Computed values

| compound | space group | system | method | remark | result |
|---|---|---|---|---|---|
| ordered Zr<sub>0.5</sub>Ti<sub>0.5</sub>N | R-3m | - | GGA-PBE | - | a 3.140 Å; cell parameter along the c axis 15.30 Å; density 6.372 g/cm3; avg. NN distance r<sub>NN</sub> 2.194 Å; shortest nearest-neighbor distance 2.170 Å |
| ordered Ge<sub>0.5</sub>Si<sub>2.5</sub>N<sub>4</sub> | I-4 | neutral vacant Si site (site 2 of 2), supercell size: 28 atoms | GGA-PBE | - | total magnetization of the cell 4 μB; largest atomic spin magnetic moment 0.228 μB |
| ordered Ge<sub>0.25</sub>Si<sub>0.75</sub> | P2/m | (001)-oriented surface, d<sub>slab</sub> = 6.7 Å, hydrogen termination | PBE0@PBE | - | E<sub>vac</sub> − E<sub>VBM</sub> 5.33 eV |
| MoSeTe | P3m1 | free-standing 2D crystal, 1 monolayer | optB88-vdW | doubtful: it includes the strain energy of another functional's geometry | heat of formation -0.34 eV per atom |
| Pb2O3 | Cmcm | (010) surface, 16.6 Å film | vdW-DF2 | - | electron affinity (EA) 4.25 eV |
| ordered Sc<sub>0.6</sub>Ga<sub>0.4</sub>N | I4/mmm | (110)-oriented surface, 6.6 Å thick | GGA-PBE | - | electron affinity (EA) 2.89 eV |
| AgHF<sub>2</sub> | R-3m | - | GGA-PBE | - | computed widest band gap in the vicinity of the Fermi level 1.700 eV; computed electronic gap between occupied and empty levels 1.700 eV |
| V<sub>6</sub>Ni<sub>16</sub>Si<sub>7</sub> G-phase | - | - | MACE-MPA-0 (machine-learned potential) | - | heat of formation -0.46 eV per atom |
| ordered SnS<sub>1.5</sub>Te<sub>0.5</sub> | R-3m | - | GGA-PBEsol | doubtful | G<sub>H</sub> 13.59 GPa; Young's modulus (Voigt–Reuss–Hill average) 36.40 GPa; elastic stiffness constant C<sub>11</sub> 48.97 GPa; elastic stiffness constant C<sub>12</sub> 34.43 GPa; elastic stiffness constant C<sub>13</sub> 23.77 GPa; elastic stiffness constant C<sub>33</sub> 81.69 GPa |
| InAl<sub>2</sub>GaO<sub>6</sub> | R3 | - | LDA | - | heat of formation -2.75 eV per atom |
| MoP | P6<sub>3</sub>/mmc | (10-10)-oriented surface, 11.1 Å thick | PW91 | - | DOS within ~0.2 eV of E<sub>F</sub> 0.520 states/eV per atom |
| ScSb<sub>2</sub>Se<sub>4</sub>Br | - | free-standing 2D crystal | GGA-PBEsol | - | computed energy gap 0.93 eV |